Simulation summary

rVV10 gives C<sub>13</sub>H<sub>16</sub>Ru (space group P-1) (at 8 GPa) a min. optical phonon freq. at Γ (imag. as negative) of 70.79 1/cm.